- MgO (magnesium oxide), Na_Mg–Ti_Mg complex, charge 0, spin 1/2, about Cs symmetry, nucleus: Mg with 6 O at 2.08 to 2.13 Å, 2.98 Å from the atom with the most spin, mean of 2 alike: HSE06 hybrid DFT e²qQ/h for ²⁵Mg -1.69 MHz, quadrupole asymmetry parameter 0.47, Voronoi spin population of the atom 0.002 electrons